Simulation summary

* a-Al2O3 (7.2 OH/nm²), reaction C6H5S* + H* → PhSH at a full inhibitor layer of benzenethiol (bound by PhSH + OH* → C6H5S* + H2O; 2.7 per nm²), 1.11 nm² cell: transition-state theory on optB88-vdW//r2SCAN+rVV10 (remark: r2SCAN+rVV10 missed its lab check on layers' densities and losses; one patch of a glass that a learned potential made; the reference surface relaxed to a lower form; the slab has a lower form) Arrhenius activation energy in the forward direction at 250 °C 0.13 eV, 250 °C rate constant in the forward direction, as log10(k/s⁻¹) 11.9, log10 of the backward rate constant (s⁻¹) at 250 °C 8.0
* a-SiO2 (4.1 OH/nm²), reaction C2H5O* + H* → EtOH at a full inhibitor layer of ethanol (bound by EtOH + OH* → C2H5O* + H2O; 3.4 per nm²), 1.45 nm² cell: transition-state theory on optB88-vdW//r2SCAN+rVV10 (remark: r2SCAN+rVV10 missed its lab check on layers' densities and losses; a lower path may exist; one patch of a glass that a learned potential made; the products lie above the transition state; the slab has a lower form) Arrhenius activation energy in the forward direction at 250 °C 1.52 eV, 250 °C rate constant in the forward direction, as log10(k/s⁻¹) -2.0
* amorphous TiO2 with 4.1 OH per nm², reaction C6H6N* + H* → aniline at a full inhibitor layer of aniline (bound by aniline + OH* → C6H6N* + H2O; 2.7 per nm²), 1.46 nm² cell: transition-state theory on r2SCAN+rVV10 (remark: this method missed its lab check on layers' densities and losses; one patch of a glass that a learned potential made) Arrhenius activation energy in the forward direction at 250 °C 0.46 eV, log₁₀(Af/s⁻¹) at 250 °C 12.7, 250 °C rate constant in the forward direction, as log10(k/s⁻¹) 8.2, log10 of the backward rate constant (s⁻¹) at 250 °C 5.9, Arrhenius activation energy for desorption of the gaseous product at 250 °C 1.29 eV, log10(A_des / s⁻¹) for the gaseous product at 250 °C 18.1
* a-HfO2 (6.7 OH/nm²), reaction C4H7O2* + H* → nPrCOOH at a full inhibitor layer of butanoic acid (bound by nPrCOOH + OH* → C4H7O2* + H2O; 5.0 per nm²), 1.19 nm² cell: transition-state theory on optB88-vdW//r2SCAN+rVV10 (remark: r2SCAN+rVV10 missed its lab check on layers' densities and losses; one patch of a glass that a learned potential made) Arrhenius activation energy in the forward direction at 250 °C 1.33 eV, 250 °C rate constant in the forward direction, as log10(k/s⁻¹) 0.6, log10 of the backward rate constant (s⁻¹) at 250 °C 12.7, Arrhenius activation energy for desorption of the gaseous product at 250 °C 1.25 eV, log10[k_des(product) (s⁻¹)] at 250 °C 6.5
* clean (110) facet of Mo, reaction C2H5S* → C2H5* + S* at a full inhibitor layer of ethanethiol (bound by EtSH → C2H5S* + ½ H2; 5.9 per nm²), 1.54 nm² cell: transition-state theory on optB88-vdW//r2SCAN+rVV10 (remark: r2SCAN+rVV10 missed its lab check on layers' densities and losses) Arrhenius activation energy in the forward direction at 250 °C 0.63 eV, 250 °C rate constant in the forward direction, as log10(k/s⁻¹) 7.2, log10 of the site-normalized forward reaction rate in s⁻¹ at 250 °C, treating the reaction as irreversible 7.2
* amorphous Ta2O5 with 4.7 OH per nm², reaction C4H9S* → C4H8 + S* + H* at a full inhibitor layer of butanethiol (bound by BuSH + OH* → C4H9S* + H2O; 3.1 per nm²), 1.27 nm² cell: transition-state theory on rev-vdW-DF2//r2SCAN+rVV10 (remark: r2SCAN+rVV10 missed its lab check on layers' densities and losses; one patch of a glass that a learned potential made; the slab has a lower form) Arrhenius activation energy in the forward direction at 250 °C 1.68 eV, 250 °C rate constant in the forward direction, as log10(k/s⁻¹) -3.1, log10 of the backward rate constant (s⁻¹) at 250 °C 8.6, Arrhenius activation energy for desorption of the gaseous product at 250 °C 0.39 eV, log10[k_des(product) (s⁻¹)] at 250 °C 12.6
* bare Ru(0001), reaction C2H5S* → C2H5* + S* at a full inhibitor layer of ethanethiol (bound by EtSH → C2H5S* + ½ H2; 6.3 per nm²), 1.57 nm² cell: transition-state theory on r2SCAN+rVV10 (remark: this method missed its lab check on layers' densities and losses) Arrhenius activation energy in the forward direction at 250 °C 0.82 eV, log₁₀(Af/s⁻¹) at 250 °C 13.1, 250 °C rate constant in the forward direction, as log10(k/s⁻¹) 5.2, log10 of the site-normalized forward reaction rate in s⁻¹ at 250 °C, treating the reaction as irreversible 5.2
* NH2/NH-terminated amorphous Si3N4 (4.3 NH2/nm², 4.3 NH/nm²), reaction C2H5S2* → C2H4S + S* + H* at a full inhibitor layer of 1,2-ethanedithiol (bound by ethanedithiol + NH2* → C2H5S2* + NH3; 3.4 per nm²), 1.16 nm² cell: transition-state theory on rev-vdW-DF2//r2SCAN+rVV10 (remark: r2SCAN+rVV10 missed its lab check on layers' densities and losses; its edge-sharing tetrahedra may be unusually reactive; one patch of a glass that a learned potential made; other bonds change too; the reference surface relaxed to a lower form; the slab has a lower form) Arrhenius activation energy in the forward direction at 250 °C 1.98 eV, 250 °C rate constant in the forward direction, as log10(k/s⁻¹) -6.7, log10 of the backward rate constant (s⁻¹) at 250 °C -0.4, Arrhenius activation energy for desorption of the gaseous product at 250 °C 0.44 eV, log10[k_des(product) (s⁻¹)] at 250 °C 11.4